DFT results

Ag1 Au1 Sc1 Y1(110) slab (F-43m, #216), 4.9 Å film
functional: HISS
remark: doubtful
density of states N(E) averaged over approximately EF ± 0.2 eV: 0.664 states/eV per atom